| Formula | Symmetry | System | Method | Remark | Result |
|---|---|---|---|---|---|
| ordered Mg0.5Zn0.5As2 | F222, #22 | - | DFT (r2SCAN) | - | density 4.74 g/cm3; energy relative to competing phases 56 meV atom⁻¹; atomization energy per atom 2.73 eV/atom |
| (001) ScBa2SbO3 surface | P4/nmm, #129 | - | r2SCAN+rVV10 | - | surface energy 0.73 J/m^2 |
| Zn13Sb2O16F4 | I-4, #82 | - | hybrid DFT (HSE06) | - | theoretical bandgap 2.76 eV |
| Cd4Ca13O17 | P4/mmm, #123 | - | DFT (r2SCAN) | - | density 4.23 g/cm3; energy relative to competing phases 65 meV atom⁻¹; atomization energy per atom 5.05 eV/atom |
| Ti2ScCuS6 | Cm, #8 | - | DFT (r2SCAN) | - | density 3.38 g/cm3; energy relative to competing phases 36 meV atom⁻¹; atomization energy per atom 4.98 eV/atom |
| CuUO2Cl4 | P-1 | - | DFT (r2SCAN) | the magnetic order is undecided | largest local moment 0.63 Bohr magnetons; magnetization 0.06 T; magnetic energy difference ΔE = E_other − EFM (lowest-energy other order) 0.0 meV per magnetic atom |
| Pt3Ga2GeSi3 | Pmmn | (101) surface | DFT (r2SCAN) | - | vacuum work function 4.80 eV |
| RhNiMg2 | Fm-3m, #225 | - | DFT (r2SCAN) | - | modulus of rigidity 61 GPa; elastic modulus 155 GPa |
| Be2SiC2 | P-4m2, #115 | - | r2SCAN+rVV10 | - | modulus of rigidity 232 GPa; elastic modulus 515 GPa |
| V3O7 | Pmma | - | DFT (r2SCAN) | - | bulk modulus B0 60 GPa |
| Mo5As2P4 | P-6m2, #187 | - | DFT (r2SCAN) | - | bulk modulus B0 181 GPa |
| Al2MgGeAs4 | I-4, #82 | H interstitial (H_i) | r2SCAN+rVV10 | - | Eb of one added H atom -1.37 eV; lattice volume expansion due to a single hydrogen interstitial 12.9 Å^3; H-induced change in net cell magnetic moment (one atom added) 0.00 Bohr magnetons |
| MgZn2Te2Se | P3m1 | - | DFT (r2SCAN) | - | magnetic moment 0.00 μB/atom |
| (01-1) ordered Zn2Ga0.5Al2.5S6 surface | P1, #1 | - | DFT (r2SCAN) | - | surface energy 0.54 J/m^2 |
| Nd2Se2S | Pnma, #62 | - | the study of doping limits (r2SCAN+rVV10, against HSE06's band edges) | - | p-type pinning level E_pin − E_VBM -0.10 eV; EC − EF at the n-type doping limit -1.47 eV |
| TaTeSe | C2/m | - | r2SCAN+D4 | - | atomic volume 24.7 Å3/atom |
| TiRaN2 | I-42d, #122 | - | r2SCAN+rVV10 | - | atomic volume 17.7 Å3/atom |
| Th4CN3 | Pm-3m, #221 | - | HSEsol | - | theoretical bandgap 0.00 eV |
| Zn20Al19As18P3S20 | Cm | (11-1) surface | DFT (r2SCAN) | - | surface energy 0.72 J/m^2 |
| (001) Zr3Te surface | I-4, #82 | - | DFT (r2SCAN) | - | surface energy 1.28 J/m^2 |
| Al6Mg2B2C5 | R-3c, #167 | - | DFT (r2SCAN) | - | density 2.84 g/cm3; energy relative to competing phases 166 meV atom⁻¹; atomization energy per atom 5.07 eV/atom |
| scandium aluminate perovskite | Pnma, #62 | - | TASK | - | theoretical Eg,dir^TASK − Eg,fund^TASK 0.17 eV |
| Al6Sc4MgO16 | C2/m, #12 | - | DD-r2SCANH | - | DD-r2SCANH minimum direct gap minus fundamental gap 0.07 eV |
| Nd3CuSiS7 | P63 | - | DD-r2SCANH | 4f levels left out | DD-r2SCANH minimum direct gap minus fundamental gap 0.17 eV |